Simulation summary

With r²SCAN, we obtain for Au3Hf2 (space group I4/mmm) a mean interband ε2 from 800 to 2500 nm of 26.
With r2SCAN+rVV10, we obtain for Pa2CeK2Se6 (space group C2/m) a formation energy of -1.72 eV/atom.
Calculations on Bi2RuTi4 (space group I4/mcm) with r²SCAN yield a states at the Fermi level per eV per atom of its element (Ti 3d) of 0.66, a states at the Fermi level per eV per atom of its element (Ru 4d) of 0.26, a states at the Fermi level per eV per atom of its element (Bi 6s) of 0.004 and a states at the Fermi level per eV per atom of its element (Bi 6p) of 0.083.
With r²SCAN, we obtain for Ti2Ir3Zn2 (space group C2/m) a mean interband ε2 from 800 to 2500 nm of 23.
Calculations on K2TeO2F4 (space group I4/m) with r²SCAN yield an electron density of states mass of 0.92 m_e, an effective density of conduction states at 300 K of 2.2e+19 per cm³, a distance to the next conduction band of 3.96 eV, a hole mass of 12 m_e, a hole density of states mass of 30 m_e and an effective density of valence states at 300 K of 4.1e+21 per cm³.
With r²SCAN, we obtain for Ru2La2Ge (space group C2/c) an interband ε2 (0.5 eV) of 44, an interband ε2 (0.75 eV) of 51, an interband ε2 (1 eV) of 38, an interband ε2 (1.25 eV) of 31, an interband ε2 (1.5 eV) of 32 and an interband ε2 (2 eV) of 28.
With r²SCAN, we obtain for barium copper sulfur fluoride (BaCuSF) (space group P4/nmm) a shear modulus of 30.6 GPa, a Young's modulus of 79.6 GPa, a Poisson ratio of 0.30, a density of 5.51 g/cm³, a hydrostatic bulk modulus of 66.9 GPa and a universal anisotropy index of 0.42.
With r²SCAN, we obtain for IrSr2NaO6 (space group P2_1/c) an electron mass (along b) of 6.3 m_e, an electron mass (at 12° from the normal to the ab plane) of 7.3 m_e and an electron mass (at 12° from a) of 16 m_e.